Cd$_{2}$In$_{3}$Sn$_{3}$O$_{12}$ (space group R3) by r2SCAN => ε$_{misfit}$ for the best simple lattice match to SrTiO$_{3}$(111) without symmetry breaking 0.0 %